When P incorporated on the O sublattice in β-gallium oxide (on O bonded to 3 Ga at 1.91 Å on average, magnetization 0 μB per cell at charge +1 and 1 μB per cell at charge 0, not the lowest-energy form at charge +1) is calculated with DFT-r2SCAN (remark: a lower electronic state was found; one charge is never the lowest (negative U); the host also self-traps holes; such energies were too low in their lab check), the vertical photoluminescence energy for hole capture at charge 0 is 0.18 eV.
We ran HISS on the complex formed by the O vacancy and N incorporated on the O sublattice in baddeleyite-type hafnium oxide (O sites: CN = 4 to Hf, d_avg = 2.20 Å, and CN = 4 to Hf, d_avg = 2.20 Å, M = 1 μB (q = 0), 0 μB (q = -1), metastable at q = 0) (remark: such values missed their lab check) and found that its vertical luminescence energy for conduction-band electron capture, initial defect charge 0 is 0.93 eV and its vertical absorption energy for exciting an electron from the defect at charge -1 to the conduction band is 2.97 eV.